{"formula": "Hf2Sn", "sg": "P6_3/mmc, No. 194", "xc": "DFT-r2SCAN", "volume [Å³/atom]": 21.3}
{"formula": "CsTaWO6", "sg": "Imma, No. 74", "xc": "DFT-r2SCAN", "volume [Å³/atom]": 15.6}